transition-state theory on HSE06-D3(BJ)//r2SCAN+rVV10 gives the reaction O-H* + HfCp(OMe)3 → O-Hf(OMe)3* + CpH (HfCp(OMe)3 = (cyclopentadienyl)trimethoxohafnium) at a full inhibitor layer of (dimethylamino)trimethylsilane (bound by SiMe3(NMe2) + H* → SiC3H9* + C2H7N; 2.5 per nm²) on a-HfO2 with a surface OH coverage of 6.7 per nm² (1.19 nm² periodic slab, gas held at 10 Pa) (remark: not checked against measurements; one patch of a glass that a learned potential made; with estimated vibrations) a common logarithm of the forward reaction rate coefficient (per second, from the adsorbed state) at 250 °C of -14.1.
r2SCAN+rVV10 predicts that an inhibitor layer of CF3C2H4SH (bound by CF3C2H4SH → C3H4SF3* + ½ H2) on clean TiN (100) facet (1.78 nm² supercell, coverage of 0.6 molecules/nm²) has a vacuum level relative to the Fermi level, E_vac − EF of 2.95 eV.